Calculated properties

1. vacancy-compensated Sr-doped Hf0.5Zr0.5O2 in the antipolar Pbca structure, 3.12% Sr on cation sites, 1.56% V_O on O sites, Zr16Hf15SrO63 SQS supercell, one configuration, matched to the polar phase's (111) plane at -3% biaxial strain, own lowest-energy orientation: HSE06 on r2SCAN+rVV10 geometries (remark: not checked against measurements) highest filled level relative to the polar Pca21 film's (aligned at the anions) -0.11 eV, lowest empty level relative to the polar Pca21 film's (aligned at the anions) 0.30 eV